| Formula | Space group | System | Functional | Remark | κL (⊥ c, 300 K) [W/(m·K)] | Lattice thermal conductivity along the c axis at 300 K [W/(m·K)] |
|---|---|---|---|---|---|---|
| 4H-SiC | P63mc | Ta on C's site, 4H polytype, quasi-cubic (k) C site, charge +2, 1 unpaired electron, Ta relaxed off the site, no free-carrier scattering, 1e20 defects/cm³ | HSE06 (partly with r2SCAN force constants) + T-matrix and Boltzmann transport | the same calculation in r2SCAN missed its lab check on dopants that give free carriers; the defect's scattering is probably a little low; leaves out scattering by the defect's spin or reorientation; from a small supercell, whose images affect the defect strongly | 99.2 | 94.8 |